First-principles data

At the DFT-HSE06 level, Cm6ZrO12 in R-3, No. 148 shows a calculated band-gap energy of 0.0 eV.